MACE-MPA-0 (machine-learned potential) gives MoIr2Co in Amm2 a softest optical mode frequency at q = 0 (negative if unstable) of 93.48 cm-1. SCAN gives MoRu3 in Pmm2 (-1% [010] uniaxial strain) a DOS within ~0.2 eV of E_F of 0.849 states/eV per atom and an avg. Fermi velocity v_F of 4.719 10⁵ m/s.